Computed values

When the (100) surface of Co2Ge3O8 [C2/m] (14.3 Å thick film) is calculated with PBEsol, the work function is 4.77 eV. We ran HSE06 on the (110) surface of MgTiIrGa [F-43m] (10.9 Å thick film) and found that its work function is 4.16 eV. We ran r2SCAN on the (11-20) surface of Ti4CrAlN2 [P-6m2] (5.9 Å thick film) (remark: doubtful) and found that its work function is 3.19 eV. When the (001) surface of ZrCo4Ge6 [I-42m] (12.8 Å thick film) is calculated with HSE06, the work function is 5.10 eV.